Simulation summary

At the TM level, neutral H at an interstitial site (H_i) in Mg4RhCu3 (P4/mmm) (32-atom supercell) shows a N(E) within ~0.4 eV of EF of 0.384 states/eV per atom.
According to r2SCAN, AgF2H (R-3m) has a calculated minimum vertical band gap of 1.932 eV.